PBE+D3 gives fluorite-type AuIn2 a sound velocity, longitudinal of 2.99 km s⁻¹, a shear-wave speed of 1.41 km s⁻¹ and a Debye temperature (ΘD) of 164 K. Experimentally, it has a Debye temperature of 187 K (CaF2 type, calorimetric, from 1.4-4.2 K heat capacity, low-temperature calorimetry).

RPBE gives YBCO (Ba2YCu3O7) a sound velocity, longitudinal of 5.02 km s⁻¹, a shear-wave speed of 2.80 km s⁻¹ and a Debye temperature (ΘD) of 376 K. In experiments on it, the longitudinal speed of sound is 4.2 km/s (ceramic, 300 K), the transverse speed of sound is 2.6 km/s (ceramic, 300 K) and the Debye temperature is 375 K (ceramic, calorimetric, unirradiated).

rVV10 gives hexagonal CeCo3B2 in P6/mmm, hexagonal a sound velocity, longitudinal of 6.44 km s⁻¹, a shear-wave speed of 3.67 km s⁻¹ and a Debye temperature (ΘD) of 540 K. As measured, it has a Debye temperature of 278 K (calorimetric, specific heat).

SCAN predicts that zinc blende CdS in F-43m, cubic has a sound velocity, longitudinal of 4.22 km s⁻¹, a shear-wave speed of 1.92 km s⁻¹ and a Debye temperature (ΘD) of 217 K. Experimentally, CdS (P63mc) has a longitudinal speed of sound of 4.47 km/s. Experimentally, CdS (wurtzite, P63mc) has a transverse speed of sound of 1.84 km/s and a Debye temperature of 215 K (calorimetric, low-temperature limit).